Simulation summary

When Re single atom + V_S(top) in free-standing 1H-WS2 monolayer (landing site when arriving from above, periodic 80-atom sheet) is calculated with r²SCAN+rVV10, the HOMO level, with the atom-side vacuum level as zero is -5.48 eV and the LUMO energy referenced to vacuum at the atom-bearing face is -3.82 eV.
We ran rev-vdW-DF2//r²SCAN+rVV10 on the etch reaction HfF4(s) + 2 CF3COOH(g) → HfF2(CF3COO)2(g) + 2 HF(g) of HfF4 (bulk) in C2/c (remark: only r2SCAN+rVV10 has a lab check's verdict) and found that its energy change of the overall reaction per etched atom is 2.48 eV.
When the reaction La(Me2amd)3* → La vacancy + La(Me2amd)3(g) (Me2amd = N,N'-dimethylacetamidinate) at a top La atom (originally bonded to 9 F) on LaF3(0001) (1.33 nm² cell) is calculated with r²SCAN+rVV10 (remark: not checked against measurements; a state may be metastable; crowded by its periodic images), the etch product desorption energy is 4.22 eV.
When a vacancy of C next to a vacancy of C in 4H-SiC in P63mc (on the quasi-cubic site of C and the quasi-cubic site of C, net spin 1 μB at charge -1 and 0 μB at charge -2) is calculated with r²SCAN (remark: such energies were too low in their lab check), the E_opt (vertical), electron photoionization to the conduction band from charge -2 is 0.60 eV and the photon energy of vertical emission on hole capture at charge -2, if radiative is 2.00 eV.
When gaseous CpH (10 Pa in 100 Pa of N2) is calculated with unimolecular rate theory on ωB97M-V//PBE0-D3(BJ) (remark: this method missed its lab check on main-group rates; faster routes may be missing), the decadic logarithm of the maximum total rate coefficient for single-step unimolecular decomposition in s⁻¹ at 100 °C is -30.6, the decadic logarithm of the maximum total rate coefficient for single-step unimolecular decomposition in s⁻¹ at 200 °C is -20.5, the decadic logarithm of the maximum total rate coefficient for single-step unimolecular decomposition in s⁻¹ at 300 °C is -13.9, the decadic logarithm of the maximum total rate coefficient for single-step unimolecular decomposition in s⁻¹ at 400 °C is -9.3 and the temperature where the upper bound to the summed rate of one-step unimolecular decomposition pathways equals 0.01 s⁻¹ is 655 °C.
We ran optB88-vdW//rev-vdW-DF2 on the reaction AlCl* + H* → Al* + HCl* on W(110) (remark: this method puts whole depositions too far uphill) and found that its reaction energy at infinite separation of the adsorbed species is 2.24 eV.
We ran rev-vdW-DF2//r²SCAN+rVV10 on the etch step *Hf + *OH + HF(g) + H2O(g) → *Hf-F + H2O(g) + H2O(g) (HF turning OH into H2O, with H2O as the proton's relay) on hydroxylated monoclinic HfO2(001), with 7.6 bridging OH per nm² (1.06 nm² cell) (remark: not checked against measurements; a lower path may exist; the barrier may be largely the molecule's release from another site) and found that its activation energy from the adsorbed state is 0.10 eV, its transition-state energy relative to the separated reactants is -1.37 eV and its backward barrier from the adsorbed product state is 0.20 eV.
We ran optB88-vdW//r²SCAN+rVV10 on the reaction [C4H12NSi]* + Ru(tmm)(CO)3 → [C4H12NSi]Ru(tmm)(CO)2* + CO (Ru(tmm)(CO)3 = tricarbonyl(trimethylenemethane)ruthenium) at a full inhibitor layer of bis(dimethylamino)dimethylsilane (bound by SiMe2(NMe2)2 + H* → SiC4H12N* + C2H7N; 1.9 per nm²), less one molecule per cell, on native-oxide model for ruthenium consisting of a disordered RuO2 layer on Ru(0001) with 3.8 OH per square nanometre (surface cell area 1.57 nm²) (remark: not checked against measurements; an unconfirmed saddle; its electronic state is in doubt; one patch of a glass that a learned potential made) and found that its transition-state energy relative to the separated reactants is 1.01 eV and its activation barrier from the adsorbed state is 2.01 eV.
We ran ωB97X-D3(BJ) on gaseous Ru(cyclo[C(CH2CH2)CHCHCHCH])(EtCp) and found that its electric dipole magnitude is 0.53 D.
When the removal of one surface atom as SiBr(g) on Si0.5Ge0.5(100)-(2×1) with one H per dimer atom, after substituting Br for 6.5 H per nm² (1.23 nm² supercell) is calculated with HSE06//r²SCAN+rVV10 (remark: not checked against measurements; an upper bound; one random arrangement of the alloy), the E_rem, lowest value among the sites found, any ligands sourced from the surface is 5.19 eV.
When one added water molecule (whole or as two hydroxyls) in amorphous In-Ga oxide (In:Ga = 1:5) (at a site beside a void where it rests at charge 0 as two hydroxyls, with O bonded to Ga at 1.92 Å, Ga at 2.02 Å, and O bonded to In at 2.18 Å, In at 2.21 Å, Fermi level at the conduction band minimum, against water vapour) is calculated with HISS (remark: a learned potential made the glass; not checked against measurements, and a related check on crystals missed; without dispersion; one site in one model), the formation energy of the defect in the 0 charge state is -1.30 eV.
We ran optB88-vdW//r²SCAN+rVV10 on the reaction OH* + imidazole → N2C3H3* + H2O on a-Al2O3 (7.2 OH/nm²) (surface cell area 1.11 nm²) (remark: not checked against measurements; one patch of a glass that a learned potential made; other bonds change too; the slab has a lower form) and found that its ΔEr for forming the adsorbed products from the non-interacting reactants is -0.05 eV, its ΔEr for non-interacting reactants going to non-interacting products is 0.90 eV and its gaseous product desorption energy is 0.95 eV.